formula & system & method & remark & result \\
\hline
clean (110) surface of molybdenum & band of the antisymmetric N-C stretch of CH bonded to two C and N (mixed with the rock of CH3 bonded to C; C-C stretch of CH3 bonded to C; one mode per cell) at the reacting site after the step SiH3(NiPr2) → SiH3* + NiPr2*, cell covering 1.1 square nanometres & rev-vdW-DF2 & the product may have lower forms & average length of the stretching bonds 1.498 Å \\
interstitial oxygen near the interface of SiO$_{2}$ with Si$_{0.5}$Ge$_{0.5}$(001) pseudomorphically strained to Si & 3.7 Å from interface 2 on the a-SiO$_{2}$ side, q = 0: 1 O + 1 Si neighbours, q = -2: 2 Si neighbours & TASK & one site in one model; not converged with the cell's size; its depth differs with its charge; the same calculation in HSE06 missed its lab check & spacing of the (q/q−1) and (q+1/q) charge transition levels, U_eff = ε(q/q−1) − ε(q+1/q), at q = -1 0.34 eV \\